With scalar-relativistic r2SCAN, we obtain for the isolated neutral Kr–Rh diatomic system (lowest state identified, atoms colliding head-on, vs. initial relative kinetic energy) (remark: not checked against measurements) a minimum internuclear distance at a collision energy of 1 eV of 2.100 angstrom, a minimum internuclear distance at a collision energy of 3 eV of 1.903 angstrom, a minimum internuclear distance at a collision energy of 10 eV of 1.658 angstrom, a minimum internuclear distance at a collision energy of 30 eV of 1.408 angstrom, a minimum internuclear distance at a collision energy of 100 eV of 1.136 angstrom and a minimum internuclear distance at a collision energy of 300 eV of 0.902 angstrom. With scalar-relativistic CCSD(T), we obtain for the isolated neutral As–La diatomic system (lowest state identified, atoms colliding head-on, vs. initial relative kinetic energy) (remark: not checked against measurements) a minimum internuclear distance at a collision energy of 1000 eV of 0.677 angstrom and a minimum internuclear distance at a collision energy of 3000 eV of 0.4767 angstrom.